{"compound": "In₂TeSe", "system": "nanosheet", "method": "r2SCAN meta-GGA", "remark": "doubtful: it includes the strain energy of another functional's geometry", "ΔE_mix vs. isostructural 2D InSe and 2D InTe [meV per atom]": 2.313}